First-principles data

At the the study of a defect (r²SCAN+rVV10, along one configuration coordinate) level, Te-site Sb (SbTe) in Ag₂ZnGeTe₄ (I4̄, no. 82) shows a width of the acceptor-related luminescence band at room temperature of 0.15 eV. According to the study of a defect (r²SCAN+rVV10, along one configuration coordinate), P on S's site in HgCd3S4 (P-43m) has a width of the acceptor-related luminescence band at room temperature of 0.29 eV. According to the study of a defect (r²SCAN, along one configuration coordinate), Se-site As (AsSe) in Cu₂ZnSiTe₂Se₂ (C2, no. 5) has a width of the acceptor-related luminescence band at room temperature of 0.15 eV. At the the study of a defect (r²SCAN+rVV10, along one configuration coordinate) level, Ag-site Pd (PdAg) in Ag₂HgGeTe₃S (Cm, no. 8) shows a width of the acceptor-related luminescence band at room temperature of 0.19 eV.